| compound | space group | functional | modulus of rigidity [GPa] | elastic modulus (E) [GPa] |
|---|---|---|---|---|
| monoclinic NdGaTe2 | P21/m | r²SCAN | 34 | 83 |
| LiCaGaN2 | P21/c | r²SCAN | 92 | 218 |
| orthorhombic W2Mo3Si3 | Ibam | GGA-PBEsol | 132 | 341 |
| pyrochlore Pt2In2O7 | - | r²SCAN | 110 | 283 |
| In24RhAs7Se24 | Cm | r2SCAN+rVV10 | 15 | 39 |
| CsDy(C2O4)(SO4)·H2O | P21/c | r²SCAN | 20 | 50 |
| A15 Mo3Ga | - | r²SCAN | 127 | 325 |
| TiGe | Pnma | r2SCAN+rVV10 | 81 | 203 |
| Hf5AgSn3 | P63/mcm | r2SCAN+rVV10 | 63 | 163 |
| orthorhombic Sr2PtAgSn2 | Pmc21 | r2SCAN+rVV10 | 29 | 76 |
| orthorhombic BaMg2O3 | Cmc21 | r²SCAN | 37 | 98 |
| hexagonal Hf3Al | P63/mmc | r²SCAN | 61 | 155 |
| LiSb3O4I2 | Amm2 | r2SCAN+rVV10 | 31 | 77 |
| cubic InAl31N32 | P-43m | r²SCAN | 128 | 319 |
| rhombohedral RaTiO3 | R3m | r2SCAN+rVV10 | 40 | 107 |
| orthorhombic SrO3 | Aea2 | r2SCAN+rVV10 | 21 | 58 |
| orthorhombic NiRhGe | Pnma | r²SCAN | 65 | 176 |
| orthorhombic MgCdSe2 | Pna21 | r²SCAN | 16 | 43 |
| monoclinic CoTaTe2 | P21/c | r2SCAN+rVV10 | 20 | 51 |
| Hf2MoHg | Fm-3m | r²SCAN | 51 | 137 |
| triclinic Cu8Zn7Mo12O48 | P1 | r²SCAN | 29 | 78 |
| KTP-type RbSnO(AsO4) | - | r²SCAN | 42 | 106 |
| pseudobrookite Sc2TiO5 | - | r2SCAN+U | 70 | 185 |
| molybdenum trioxide-II | P21/m | r2SCAN+rVV10 | 49 | 116 |